DFT results

formula & symmetry & system & functional & remark & result & observed \\
\hline
V$_3$B$_4$ & Immm, orthorhombic & +1% uniaxial strain parallel to [100] & SOGGA11 & - & density of states within about 0.2 eV of the Fermi energy 0.471 states/eV per atom; strain energy 1.354 meV/atom; uniaxial stress (+ tensile, − compressive) 5.169 GPa & - \\
AlVO4 & F-43m & at 4.5 GPa & GW (G0W0@PBE) & - & computed E$_{gap}$ 6.64 eV & - \\
CuNi$_2$Co$_3$ & P4/mmm, tetragonal & constrained to the PtNi$_2$Co$_3$ lattice & DFT (PBEsol) & - & total magnetic moment per atom 1.09 μB per atom & - \\
PbSi$_4$C$_5$ & I-4, tetragonal & - & PET-OMAD-S+D3(BJ) (machine-learned potential) & - & C$_{44}$ 191.0 GPa; VRH Poisson's ratio 0.209; longitudinal acoustic velocity (polycrystalline average) 8.327 km/s; polycrystalline transverse sound velocity 5.053 km/s; θ$_D$ from elastic constants 740.1 K & - \\
SrOs$_2$O$_6$ & P-31m, trigonal & biaxially strained by +1.5% in the (0001) plane & DFT (r2SCAN) & - & softest optical mode frequency at q = 0 (negative if unstable) 101.8 cm^-1 & - \\
MgCd$_3$Te$_4$ & P3m1, trigonal & -1% uniaxial strain parallel to [1-100] & MACE-MPA-0 (machine-learned potential) & - & softest optical mode frequency at q = 0 (negative if unstable) 23.18 cm^-1 & - \\
HfZrMo2Si2 & Cm & on the lattice of HfZrTa2Si2 & HSE03 & - & computed E$_{gap}$ 0.00 eV & - \\
Sb$_2$Se$_2$Te & R-3m, rhombohedral & under +3% shear between [11-20] and [0001] & rVV10 & - & softest optical mode frequency at q = 0 (negative if unstable) 40.27 cm^-1 & - \\
Cd2Zn3S4Se & I-4m2 & - & PBE0 & - & computed E$_{gap}$ 2.95 eV & - \\
CsSnH & Ama2, orthorhombic & under +0.75% shear between [010] and [100] & TASK & - & computed E$_{gap}$ 1.42 eV & - \\
Sn$_2$CGe & P6$_3$mc, hexagonal & biaxially strained by -1.2% in the (10-10) plane & hybrid DFT (HSE06) & - & computed E$_{gap}$ 0.00 eV & - \\
KCuO & I4/mmm, tetragonal & biaxially strained by -3% in the (001) plane & hybrid DFT (HSE06) & without LO-TO splitting & ω$_{max}$(Γ) 626 cm^-1 & - \\
iron tetrafluoride (FeF$_4$) & Cmmm, orthorhombic & -0.75% uniaxial strain parallel to [100] & r2SCAN+rVV10 & not the ground state & highest zone-center phonon frequency of the computed cell 794.9 cm^-1; max. atomic spin moment m$_s$ 3.190 μ_B; strain energy 0.099 meV/atom; uniaxial stress (+ tensile, − compressive) -0.074 GPa & - \\
InAu$_2$Sb & Pm, monoclinic & +0.75% uniaxial strain parallel to [010] & r2SCAN+SOC & - & atomic volume 21.9 Å³ per atom & - \\
calcium pyroniobate (Ca$_2$Nb$_2$O$_7$) & C2/m, monoclinic & - & HSE06+BSE & - & lowest direct exciton binding energy 1.585 eV; energy of the first bright exciton 4.348 eV; refractive index n at 589 nm with electron-hole interaction 1.976 & Ca2Nb2O7 (phase not stated): refractive index 2.17 (single crystal, greatest principal value) \\
Sc$_3$Co$_2$Zn & P4/mmm, tetragonal & - & PBEsol+DMFT & - & largest long-lived d-shell local moment in the paramagnetic state 0.220 μ_B; maximum equal-time d-shell moment 1.429 μ_B; quasiparticle mass enhancement 1.350 & - \\